Calculated properties

triclinic MnNa6F12 [P-1, no. 2] / r2SCAN+U / Mn local moment: 2.51 μB
Rb2LiNpCl6 [C2/m] / r2SCAN+rVV10 / Np local moment: 3.67 μB
cubic MnNa3H6 [Fm-3m, no. 225] / r²SCAN / Mn local moment: 1.55 μB
monoclinic O2RhF5 [C2/m, no. 12] / r2SCAN+rVV10 / Rh local moment: 0.79 μB / O local moment: -0.45 μB
tetragonal U2BaS5 [I4/mcm, no. 140] / r²SCAN / U local moment: 1.90 μB
hexagonal Co8YLaB2 [P6/mmm, no. 191] / r²SCAN / La local moment: -0.20 μB / Y local moment: -0.22 μB / B local moment: -0.08 μB
triclinic O2RhF6 [P-1, no. 2] / r2SCAN+rVV10 / Rh local moment: 1.20 μB / O local moment: -0.45 μB
monoclinic FeCoY2O6 [C2/m, no. 12] / r2SCAN+U / Co local moment: 0.19 μB / Fe local moment: 3.91 μB
tetragonal U2BiO2 [I4/mmm, no. 139] / r²SCAN / Bi local moment: -0.19 μB / U local moment: 2.06 μB / O local moment: -0.05 μB
monoclinic PuCeNa2Se4 [P2/m, no. 10] / r2SCAN+rVV10 / Ce local moment: 1.01 μB / Pu local moment: 4.83 μB
rhombohedral CuNa6F12 [R-3, no. 148] / r²SCAN / Cu local moment: 1.22 μB
Ti2Pd3Al [P2/m] / r²SCAN / Ti local moment: 0.66 μB